| Crystal | Symmetry | Case | Theory | Remark | Result |
|---|---|---|---|---|---|
| process TaO2I(g) + e⁻ → TaOI(g) + O⁺(g) + 2e⁻ | - | - | ωB97M-V//ωB97X-D3(BJ) | not checked against measurements; a ground state's spin is unsure | thermochemical reaction threshold ΔE(0 K) 20.73 eV |
| cleavage of the AsBr–Cl bond in gas-phase AsClBr | - | - | CCSD(T)//ωB97X-D3(BJ) | not checked against measurements | bond strength (BDE, 0 K) 3.03 eV |
| W | Im-3m | in shear on (110) along [1-11], other stresses relaxed | DFT-r2SCAN | - | relative change in shear-plane spacing at 1.4% shear strain 0.0 %; relative change in shear-plane spacing at 3.5% shear strain 0.1 %; relative change in shear-plane spacing at 7% shear strain 0.4 %; relative change in shear-plane spacing at 10.5% shear strain 1.0 %; relative change in shear-plane spacing at 14% shear strain 1.8 %; relative change in shear-plane spacing at 17.5% shear strain 2.7 % |
| gaseous BMe2(NSi2H6) | - | name: (disilylamino)dimethylborane | ωB97M-V without VV10//ωB97X-D3(BJ) | - | permanent dipole moment (PDM) 0.43 D |
| gas-phase F-loss channel [InHFCl]⁺ → [InHCl]⁺ + F | - | - | ωB97M-V//ωB97X-D3(BJ) | not checked against measurements | E_diss at 0 K 1.19 eV |
| La-incorporated HfO2/SiO2 on Si(001) | - | Si atom (bonded to 1 O at 1.67 Å and 3 Si at 2.33 to 2.43 Å; 0.6 Å into the Si from the Si/SiO2 interface at the channel's lower face) in a stack | PBEsol ΔSCF on HSE06 geometries | atoms' shifts narrowly missed their lab check; one small model of the interface; the frozen core made Si's shifts 12% too large in test molecules | Si 2p core-level shift with respect to the mean binding energy in the silicon interior 0.88 eV; initial-state contribution to the Si 2p core-level shift relative to the mean line inside the Si 0.57 eV; final-state contribution to the Si 2p core-level shift relative to the mean line inside the silicon 0.31 eV |
| gas-phase DEA reaction NH2OH + e⁻ → HONH + H⁻ | - | parent molecule: hydroxylamine | PBE0-D3(BJ)//ωB97X-D3(BJ) | not checked against measurements | thermochemical reaction threshold ΔE(0 K) 2.82 eV |
| gas-phase electron-impact dissociative ionization e + MoCl(NH2) → MoCl⁺ + NH2 + 2e | - | - | CCSD(T)//ωB97X-D3(BJ) | not checked against measurements | thermochemical reaction threshold ΔE(0 K) 11.59 eV |
| wurtzite AlN with Si on 6.25% of the cation sites and compensating vacancies on 2.08% of the cation sites | - | (0001) film at +3% biaxial strain, one quasi-random Al44Si3N48 cell | DFT-r2SCAN | the same calculation in r2SCAN+rVV10 missed its lab check | thickness coupling coefficient kt² 14.5 % |
| pristine TiN(100) | - | Hf atom (in Cl3Hf; bonded to 3 Cl, and to N of the surface) of the adsorbed product of the step HfCl4 → HfCl3* + Cl*, at a coverage of 0.86/nm² | RPBE ΔSCF on r2SCAN+rVV10 geometries | not checked against measurements; the program warned about the relaxation's electronic state; the product may have lower forms; less sure for a transition metal in a compound | ΔBE(Hf 4f7/2) vs. Hf bonded to 4 Cl in gas-phase HfCl4, after adding the work function Φ of the adsorbate-free surface -5.49 eV |
| Cl-covered Si(001)-2×1 | - | reaction PH3(g) + Cl* → PH2* + HCl(g) (exchange with a surface group; the two bonds swap partners) at a surface Ge atom next to Ge, A = 2.36 nm² per surface cell | RPBE//r2SCAN+rVV10 | not checked against measurements; includes a rearrangement after desorption | E_des (product) -1.07 eV |
| pristine MgO(100) | - | F atom (bonded to Mg of the surface; accepting an H bond from O) of reacted HF (split into F (on Mg) and H (on O)), at a coverage of 0.71/nm² | HSE06 ΔSCF on r2SCAN+rVV10 geometries | not checked against measurements; other products may be lower | F 1s binding energy shift relative to F bonded to H in gas-phase HF -6.55 eV |